Within DFT-PBEsol, Ta3Nb2Pt (space group Cmmm) is found to have an E_form of -0.26 eV atom⁻¹. Pt_Au (site 2 of 3) in Sr2Au4InSn3 (space group C222) (1 of 12 replaced) was studied in DFT-HSE06, where its mean density of states in a window of roughly ±0.4 eV centred on EF equals 0.364 states/eV per atom. Within DFT-r2SCAN, neutral V_Ca (5-fold site) in Ca2MnGe2 (space group C2/m) (30-atom simulation cell, with respect to the elemental phases) is found to have a defect formation enthalpy ΔHf of 2.52 eV. the Cd3Hg2S4Te(010) surface (space group Imm2) (d_slab = 8.5 Å) was studied in vdW-DF2, where its VBM depth below vacuum equals 5.31 eV. YbLu3O4Cl4 (space group Pm) was studied in r2SCAN+D3(BJ), where its hole effective mass mh* harmonically averaged over directions equals 1.880 m_0 and its formation energy referenced to the R-3m phases of YbOCl and LuOCl equals -0.129 meV per atom. Within DFT-r2SCAN, the LiBa2AgP2(11-20) surface (space group P-6m2) (d_slab = 11.1 Å) is found to have a surface energy σ of 0.81 J/m^2. CsKNa10As4 (space group C2/m) was studied in DFT-PBEsol, where its formation energy referenced to the Immm phases of CsNa5As2 and KNa5As2 equals 2.070 meV per atom. Within DFT-r2SCAN, Sc_Ti in TiGa6 (space group P6_3/mmc) (1 of 6 replaced) is found to have a mean density of states in a window of roughly ±0.4 eV centred on EF of 0.354 states/eV per atom. Within DFT-PBEsol, the Sr2SbSnP(010) surface (space group P2_1/m) (d_slab = 13.2 Å) is found to have a VBM depth below vacuum of 3.91 eV. Within DFT-PBEsol, La substituting for Y (8-fold site) in Y5Ge3O (space group P63/mcm) (1 in 20) is found to have a substitutional energy of 0.66 eV. Within DFT-r2SCAN, Sn7Si5 (space group Cm) is found to have a vL (polycrystal) of 4.495 km/s, a transverse wave speed cT in a polycrystalline solid of 2.551 km/s and a θD^el of 269.4 K. the HfIrCoAl(110) surface (space group F-43m) (d_slab = 8.7 Å) was studied in HISS (remark: doubtful), where its work function equals 4.28 eV. Within DFT-r2SCAN, the Co2NiAl(100) surface (space group I-4m2) (d_slab = 5.4 Å) (remark: doubtful: it includes the strain energy of another functional's geometry) is found to have a surface energy σ of 2.22 J/m^2. B11 TiAg was studied in MS1, where its mean density of states in a window of roughly ±0.4 eV centred on EF equals 0.512 states/eV per atom. Within DFT-r2SCAN, a neutral C vacancy (site 1 of 3) in Ta3Nb2C5 (space group Immm) (50-atom cell) is found to have an average outward displacement of the defect's nearest neighbors of 0.056 Å and a greatest distance moved by any host atom of 0.070 Å. Within DFT-r2SCAN, the In4GaP4As(010) surface (space group Imm2) (d_slab = 8.2 Å) (remark: doubtful: it includes the strain energy of another functional's geometry) is found to have a surface energy σ of 0.69 J/m^2. Within WC, neutral Ti_Zn in Ti4Zn (space group I4/mmm) (25-site supercell) is found to have a mean density of states in a window of roughly ±0.4 eV centred on EF of 1.383 states/eV per atom. Within optB88-vdW, a neutral Hg-on-Cd antisite (site 1 of 2) in Cd4HgTe5 (space group I-4m2) (30-atom cell) is found to have a calculated energy of the lowest unoccupied state relative to the highest occupied state of 0.185 eV. Ir_Si in CaF2-type nickel disilicide (1 of 16 replaced) was studied in DFT-r2SCAN, where its substitutional energy equals 0.11 eV. The (100) surface of SrScSb (space group P4/nmm) (11.3 Å film) was studied in PET-OMat-S (machine-learned potential), where its surface energy σ equals 0.64 J/m^2. Neutral La_Ca (next to 12 Ca) in Ca3La2 (space group R-3m) (35-site supercell) was studied in DFT (LDA), where its mean density of states in a window of roughly ±0.4 eV centred on EF equals 1.408 states/eV per atom. Within DFT-HSE06, a (001) thin film of Mg2YNi (film thickness ~12 Å, plane indexed on the ordered lattice, In replacing the outermost Mg atoms) is found to have a mean density of states in a window of roughly ±0.2 eV centred on EF of 0.565 states/eV per atom. The (11-20) surface of TaW2MoN4 (space group P-6m2) (4.3 Å film) was studied in r2SCAN+SOC, where its work function equals 4.12 eV. Within DFT-r2SCAN, a neutral Si-on-Ni antisite (4-fold site) in LaNi2Si2 (space group P4/nmm) (30-atom cell) is found to have a mean density of states in a window of roughly ±0.4 eV centred on EF of 0.493 states/eV per atom. Within TASK, the CsRbTe3(110) surface (space group Cmc2_1) (d_slab = 20.5 Å) is found to have an electron affinity of 2.55 eV. Hg substituting for In in InGaAlP3 (space group P21) (1 in 8) was studied in DFT-r2SCAN, where its unit-cell edge length a equals 3.925 Å, its unit-cell edge length b equals 6.529 Å, its c lattice constant equals 10.48 Å, its ⟨d⟩ from the doped site to its 4 NNs equals 2.542 Å and its per-atom volume change ΔV/V0 equals -0.229 %. Within DFT-HSE06, the In2Al(010) surface (space group Fddd) (d_slab = 4.8 Å) is found to have a mean density of states in a window of roughly ±0.2 eV centred on EF of 0.503 states/eV per atom. the Ca2MgO3(001) surface (space group Immm) (d_slab = 4.9 Å) was studied in evGW0@r2SCAN (remark: doubtful), where its calculated lowest direct band-gap energy E_dir equals 3.748 eV. Within TM, P_Se in HfSeTe (space group C2/m) (1 of 12 replaced) is found to have a mean density of states in a window of roughly ±0.4 eV centred on EF of 0.174 states/eV per atom. ZnCd7S2Se4Te2 (space group Imm2) was studied in Stillinger-Weber (force field), where its VRH shear modulus G equals 29.17 GPa, its VRH Young's modulus equals 74.28 GPa, its maximum zone-centre vibrational frequency of the computational cell equals 377.1 cm⁻¹, its formation energy referenced to the Amm2 phases of Cd4SSe2Te and Zn4SSe2Te equals 22.08 meV per atom, its isotropic Poisson ratio (VRH) equals 0.273 and its vL (polycrystal) equals 4.094 km/s. The (001) surface of Hf4TiN4 (space group I4/m) (4.5 Å film) was studied in DFT-r2SCAN, where its surface energy σ equals 1.71 J/m^2. Within DFT-r2SCAN, the Rh2CoSe6(100) surface (space group C2/m) (d_slab = 9.1 Å) is found to have a work function of 5.05 eV.